First-principles data

[r2SCAN ΔSCF on r2SCAN+rVV10 geometries] α-cristobalite SiO2(101) with 4.9 single silanols per nm², C atom (in C4H9Cl2HfO; bonded to 3 H and C; one of 3 alike) of the adsorbed product of the step O-HfCl3* + tBuOH → O-HfCl2(OtBu)* + HCl (earlier: HfCl4 binds at O-H and loses Cl as HCl), coverage 0.61 per nm² (remark: its lab check passed, but had no case like this; the product may have lower forms): BE(C 1s) relative to E_vac of the surface prior to adsorption (single-line experimental calibration) = 290.10 eV